DFT results

r²SCAN+rVV10 gives the Mo0.25W0.75Te2/WSe2 vdW heterojunction a binding energy per unit area of 17.4 meV/Å^2, a van der Waals gap of 3.72 Å and an interlayer dipole step of -0.0408 eV.